{"formula": "Bi(OtBu)3 adsorbed on bare Cu(111)", "case": "intact molecule, surface coverage 0.67 nm^-2", "xc": "rev-vdW-DF2", "shortest bond from adsorbate Bi to surface Cu [Å]": 2.56}